DFT results

[GFN1-xTB (tight binding)] ordered MoSe₀.₅S₁.₅, 2D sheet, -1.6% in-plane biaxial strain: energy difference ΔE with respect to the unstrained lattice = 5.366 meV atom⁻¹, mean in-plane stress (σxx + σyy)/2 (negative in compression) = -1.764 N/m